Computed values

## amorphous indium gallium zinc oxide with an atomic ratio of In:Ga:Zn = 2:3:1, O atom (bonded to 3 Ga; to 3 Ga and 1 Zn without the defect; 2.47 Å from the defect) at an O vacancy holding one H (charge -1; as H on metal; the missing O was bonded to 3 In and 1 Ga; nearest metals Ga at 2.0 Å, In at 2.3 Å, In at 2.3 Å, In at 2.4 Å and Ga at 2.8 Å)
r²SCAN results
remark: not checked against measurements; a learned potential made the glass; it may ionize in a larger cell; metals trap two of the electrons, and in HSE06 such forms are almost never as stable as charge +1; includes a lasting rearrangement of the glass; without the cell's charged background, about 0.2 eV higher per unit of positive charge; with the core hole its sign may differ
initial-state O 1s binding-energy shift (relative to its element's mean in the defect-free film): 0.06 eV
initial-state O 1s binding-energy shift (relative to the same atom without the defect): -0.25 eV

## amorphous indium gallium zinc oxide with an atomic ratio of In:Ga:Zn = 1:4:1, O atom (bonded to 2 Ga and 1 Zn; 3.54 Å from the defect) at interstitial H (charge -1; as H on metal; nearest metals In at 1.9 Å, Ga at 1.9 Å, Zn at 2.6 Å, Ga at 2.8 Å and Zn at 3.1 Å)
r²SCAN results
remark: not checked against measurements; a learned potential made the glass; usually not the lowest form at this charge; includes a lasting rearrangement of the glass; without the cell's charged background, about 0.2 eV higher per unit of positive charge; with the core hole its sign may differ
initial-state O 1s binding-energy shift (relative to its element's mean in the defect-free film): 0.09 eV
initial-state O 1s binding-energy shift (relative to the same atom without the defect): -0.01 eV

## amorphous In-Ga-Zn oxide (In:Ga:Zn = 4:1:1), O atom (bonded to 3 In and 1 Zn; 2.53 Å from the defect) at an O vacancy (charge +2; the missing O was bonded to 4 In; nearest metals In at 2.2 Å, In at 2.5 Å, In at 2.5 Å, In at 2.6 Å and In at 3.1 Å)
r²SCAN results
remark: not checked against measurements; a learned potential made the glass; without the cell's charged background, about 0.2 eV higher per unit of positive charge; with the core hole its sign may differ
initial-state O 1s binding-energy shift (relative to its element's mean in the defect-free film): 0.92 eV
initial-state O 1s binding-energy shift (relative to the same atom without the defect): 0.55 eV

## amorphous In-Zn mixed oxide with a molar In-to-Zn ratio of 1:2, O atom (bonded to 2 In and 2 Zn; 3.84 Å from the defect) at an O vacancy holding one H (charge +1; as H on metal; the missing O was bonded to 2 In and 2 Zn; nearest metals Zn at 1.9 Å, In at 2.1 Å, In at 2.2 Å, Zn at 2.7 Å and Zn at 3.4 Å)
r²SCAN results
remark: not checked against measurements; a learned potential made the glass; includes a lasting rearrangement of the glass; without the cell's charged background, about 0.2 eV higher per unit of positive charge; with the core hole its sign may differ
initial-state O 1s binding-energy shift (relative to its element's mean in the defect-free film): 0.40 eV
initial-state O 1s binding-energy shift (relative to the same atom without the defect): -0.19 eV

## am-InGaZnO4, O atom (bonded to 1 In, 2 Ga and 1 Zn; 2.66 Å from the defect) at an O vacancy holding one H (charge -1; as H on metal; the missing O was bonded to 2 In and 1 Zn; nearest metals In at 1.8 Å, In at 1.9 Å, Zn at 2.2 Å, Ga at 2.8 Å and Ga at 3.0 Å)
r²SCAN results
remark: not checked against measurements; a learned potential made the glass; the structure isn't a minimum in HSE06; it may ionize in a larger cell; metals trap two of the electrons, and in HSE06 such forms are almost never as stable as charge +1; without the cell's charged background, about 0.2 eV higher per unit of positive charge; with the core hole its sign may differ
initial-state O 1s binding-energy shift (relative to its element's mean in the defect-free film): 0.25 eV
initial-state O 1s binding-energy shift (relative to the same atom without the defect): -0.30 eV

## amorphous In-Ga-Zn oxide (In:Ga:Zn = 1:3:6), O atom (bonded to 1 Ga and 2 Zn; 3.50 Å from the defect) at an O vacancy (charge +2; the missing O was bonded to 1 Ga and 3 Zn; nearest metals Zn at 2.0 Å, Zn at 2.5 Å, Zn at 2.8 Å, Zn at 2.8 Å and Ga at 3.0 Å)
r²SCAN results
remark: not checked against measurements; a learned potential made the glass; includes a lasting rearrangement of the glass; without the cell's charged background, about 0.2 eV higher per unit of positive charge; with the core hole its sign may differ
initial-state O 1s binding-energy shift (relative to its element's mean in the defect-free film): 0.51 eV
initial-state O 1s binding-energy shift (relative to the same atom without the defect): 0.32 eV

## amorphous Ga-Zn mixed oxide with a molar Ga-to-Zn ratio of 2:1, O atom (bonded to 2 Ga and 1 Zn; 2.43 Å from the defect) at an O vacancy with one H 2.0 Å away (charge -1; as H on metal; the missing O was bonded to 2 Ga and 2 Zn; the metals nearest to the vacant site are Ga at 1.5 Å, Zn at 1.6 Å, Ga at 2.0 Å, Zn at 2.7 Å and Zn at 2.8 Å)
r²SCAN results
remark: not checked against measurements; a learned potential made the glass; metals trap two of the electrons; without the cell's charged background, about 0.2 eV higher per unit of positive charge; with the core hole its sign may differ
initial-state O 1s binding-energy shift (relative to its element's mean in the defect-free film): -0.57 eV
initial-state O 1s binding-energy shift (relative to the same atom without the defect): -0.16 eV

## amorphous In-Ga-Zn oxide (In:Ga:Zn = 3:2:1), O atom (bonded to 3 In; 3.24 Å from the defect) at an O vacancy holding two H (charge +2; as one H on metal and a hydroxyl; the missing O was bonded to 2 In and 1 Ga; nearest metals In at 2.0 Å, In at 2.1 Å, Ga at 2.8 Å, Ga at 3.0 Å and Ga at 3.4 Å)
r²SCAN results
remark: not checked against measurements; a learned potential made the glass; without the cell's charged background, about 0.2 eV higher per unit of positive charge; with the core hole its sign may differ
initial-state O 1s binding-energy shift (relative to its element's mean in the defect-free film): 0.04 eV
initial-state O 1s binding-energy shift (relative to the same atom without the defect): 0.16 eV

## amorphous In-Ga mixed oxide with a molar In-to-Ga ratio of 2:1, O atom (bonded to 3 In and 1 Ga; 2.57 Å from the defect) at an O vacancy with one H 2.8 Å away (charge -1; as H on metal; the missing O was bonded to 2 In and 2 Ga; the metals nearest to the vacant site are In at 1.8 Å, Ga at 1.9 Å, In at 2.2 Å, Ga at 2.5 Å and Ga at 3.6 Å)
r²SCAN results
remark: not checked against measurements; a learned potential made the glass; metals trap two of the electrons, and in HSE06 such forms are almost never as stable as charge +1; includes a lasting rearrangement of the glass; without the cell's charged background, about 0.2 eV higher per unit of positive charge; with the core hole its sign may differ
initial-state O 1s binding-energy shift (relative to its element's mean in the defect-free film): 0.39 eV
initial-state O 1s binding-energy shift (relative to the same atom without the defect): 0.07 eV

## amorphous Ga-Zn mixed oxide with a molar Ga-to-Zn ratio of 5:1, O atom (bonded to 3 Ga; 3.49 Å from the defect) at an O vacancy with two H 2.7 and 4.2 Å away (charge +2; as one H on metal and a hydroxyl; the missing O was bonded to 3 Ga; the metals nearest to the vacant site are Ga at 2.0 Å, Ga at 2.1 Å, Ga at 2.4 Å, Ga at 2.8 Å and Ga at 3.4 Å)
r²SCAN results
remark: not checked against measurements; a learned potential made the glass; without the cell's charged background, about 0.2 eV higher per unit of positive charge; with the core hole its sign may differ
initial-state O 1s binding-energy shift (relative to its element's mean in the defect-free film): 0.90 eV
initial-state O 1s binding-energy shift (relative to the same atom without the defect): 0.18 eV

## amorphous In-Zn oxide (In:Zn = 5:1), O atom (bonded to 2 In and 2 Zn; 2.97 Å from the defect) at an O vacancy holding one H (charge -1; as H on metal; the missing O was bonded to 3 In; nearest metals In at 1.7 Å, In at 2.0 Å, In at 2.3 Å, In at 2.9 Å and Zn at 3.4 Å)
r²SCAN results
remark: not checked against measurements; a learned potential made the glass; the structure isn't a minimum in HSE06; it may ionize in a larger cell; metals trap two of the electrons, and in HSE06 such forms are almost never as stable as charge +1; without the cell's charged background, about 0.2 eV higher per unit of positive charge; with the core hole its sign may differ
initial-state O 1s binding-energy shift (relative to its element's mean in the defect-free film): 0.24 eV
initial-state O 1s binding-energy shift (relative to the same atom without the defect): 0.14 eV

## amorphous indium gallium zinc oxide with an atomic ratio of In:Ga:Zn = 3:1:1, O atom (bonded to 2 In and 1 Ga; 3.91 Å from the defect) at an O vacancy with one H 3.9 Å away (charge -1; as H on metal; the missing O was bonded to 2 In and 1 Zn; the metals nearest to the vacant site are Ga at 1.1 Å, Zn at 1.8 Å, Zn at 2.0 Å, In at 3.3 Å and Zn at 3.4 Å)
r²SCAN results
remark: not checked against measurements; a learned potential made the glass; it may ionize in a larger cell; metals trap two of the electrons, and in HSE06 such forms are almost never as stable as charge +1; without the cell's charged background, about 0.2 eV higher per unit of positive charge; with the core hole its sign may differ
initial-state O 1s binding-energy shift (relative to its element's mean in the defect-free film): -0.44 eV
initial-state O 1s binding-energy shift (relative to the same atom without the defect): -0.08 eV

## amorphous indium gallium zinc oxide with an atomic ratio of In:Ga:Zn = 5:1:6, O atom (bonded to 3 In and 1 Zn; 2.58 Å from the defect) at an O vacancy holding one H (charge -1; as H on metal; the missing O was bonded to 2 In and 1 Ga; nearest metals Ga at 1.6 Å, In at 1.7 Å, In at 2.4 Å, Zn at 3.3 Å and Zn at 3.7 Å)
r²SCAN results
remark: not checked against measurements; a learned potential made the glass; it may ionize in a larger cell; metals trap two of the electrons, and in HSE06 such forms are almost never as stable as charge +1; without the cell's charged background, about 0.2 eV higher per unit of positive charge; with the core hole its sign may differ
initial-state O 1s binding-energy shift (relative to its element's mean in the defect-free film): -0.12 eV
initial-state O 1s binding-energy shift (relative to the same atom without the defect): -0.10 eV

## amorphous In-Ga mixed oxide with a molar In-to-Ga ratio of 1:2, O atom (bonded to 1 In and 2 Ga; 2.94 Å from the defect) at an O vacancy holding one H (charge -1; as H on metal; the missing O was bonded to 2 In and 1 Ga; nearest metals In at 1.6 Å, Ga at 1.8 Å, In at 2.5 Å, Ga at 3.1 Å and Ga at 3.3 Å)
r²SCAN results
remark: not checked against measurements; a learned potential made the glass; metals trap two of the electrons, and in HSE06 such forms are almost never as stable as charge +1; without the cell's charged background, about 0.2 eV higher per unit of positive charge; with the core hole its sign may differ
initial-state O 1s binding-energy shift (relative to its element's mean in the defect-free film): -0.14 eV
initial-state O 1s binding-energy shift (relative to the same atom without the defect): 0.01 eV

## amorphous indium gallium zinc oxide with an atomic ratio of In:Ga:Zn = 2:1:3, O atom (bonded to 2 In and 1 Ga; 3.26 Å from the defect) at an O vacancy (charge 0; the missing O was bonded to 2 In, 1 Ga and 1 Zn; nearest metals In at 1.7 Å, Zn at 1.9 Å, Ga at 2.1 Å, In at 2.7 Å and Zn at 3.7 Å)
r²SCAN results
remark: not checked against measurements; a learned potential made the glass; with the core hole its sign may differ
initial-state O 1s binding-energy shift (relative to its element's mean in the defect-free film): 0.26 eV
initial-state O 1s binding-energy shift (relative to the same atom without the defect): 0.17 eV

## amorphous In-Ga mixed oxide with a molar In-to-Ga ratio of 1:1, O atom (bonded to 3 Ga; 3.45 Å from the defect) at an O vacancy (charge 0; the missing O was bonded to 1 In and 2 Ga; nearest metals Ga at 1.5 Å, Ga at 1.7 Å, In at 2.3 Å, In at 3.5 Å and In at 3.6 Å)
r²SCAN results
remark: not checked against measurements; a learned potential made the glass; with the core hole its sign may differ
initial-state O 1s binding-energy shift (relative to its element's mean in the defect-free film): -0.48 eV
initial-state O 1s binding-energy shift (relative to the same atom without the defect): 0.01 eV